When Ti2PdSb3 (No. 115) is calculated with PBEsol, the formation energy is -0.46 eV atom⁻¹.
When BaBi2 (C2/m) is calculated with r2SCAN, the crystal density is 7.660 g cm⁻³, the avg. NN distance rNN is 3.292 Å, the unit-cell parameter a is 12.93 Å, the b is 5.267 Å, the lattice parameter c is 7.175 Å and the ∠(a, c) of the conventional cell is 99.73 deg.
We ran PBEsol on TiAl3Cu12 (No. 42) (+0.5% axial strain in the [100] direction) and found that its volume is 12.1 Å³ per atom.
When Mg7P3 (P63mc) is calculated with PET-OMat-S (machine-learned potential), the elastic constant C44 is 20.46 GPa, the polycrystalline Poisson's ratio ν (Hill average) is 0.362, the longitudinal sound velocity vl (polycrystalline) is 5.487 km s⁻¹, the transverse sound velocity vt of the polycrystalline aggregate is 2.552 km s⁻¹ and the Debye temperature ΘD from the average sound velocity is 316.2 K.
When Os2PO5 (No. 141) is calculated with optB88-vdW, the calculated band gap is 0.00 eV.
We ran PBEsol on Pd8InSn2 (No. 12) and found that its bulk modulus K is 159 GPa.
When Hf2Nb2WC5 (No. 160) (R3m configuration, 30% heteroatomic pairs) is calculated with r2SCAN, the formation energy is -0.73 eV atom⁻¹.
We ran HSE06 on Sr3CaO (No. 221) and found that its calculated band gap is 0.00 eV.